Within HSE06 hybrid DFT, MgPtPdGe (F$\bar{4}$3m) is found to have a calculated band gap of 0.00 eV.

Within PBEsol+SOC, neutral V$_\text{In}$ (site 4 of 4) in In$_{4}$GaAl$_{3}$N$_{8}$ (Cm) (32-atom cell) is found to have a net spin moment of the cell of 2.948 μB, a largest spin moment on one atom of 0.475 μB and a largest orbital moment on one atom, in size of 0.002 μB.

RuSn$_{8}$ (P$\bar{6}$2m) was studied in vdW-DF2, where its energy of formation equals 0.12 eV/atom.

Within N12, the (11$\bar{2}$0) surface of GaAlBi$_{2}$ (R3m) (9.0 Å film) is found to have an electron affinity of 3.44 eV.